Q: What does HSEsol give for hexagonal BaSrMn2O6 (No. 194) (remark: not the ground state)?
A: The total magnetic moment per atom is 0.60 μ_B/atom.